the reaction SiBrI* → SiBr* + I* on Si-terminated ZrSi2(021) (axes c < a < b)
functional: rev-vdW-DF2
remark: not checked against measurements
Δ_rE for separately adsorbed species: -1.05 eV

AlN(0001) with H background coverage around the reaction site, reaction AlCl3(g) + NH2* → NH(AlCl2)* + HCl(g) (exchange with a surface group; the two bonds swap partners) at a surface Al atom, three-quarters of the surface atoms H-terminated, an adjacent Al among them, A = 1.00 nm² per cell
functional: rev-vdW-DF2//r2SCAN+rVV10
remark: not checked against measurements; the surface rearranged as it relaxed
ΔE_rxn from the separated reactants to the separated products: -0.49 eV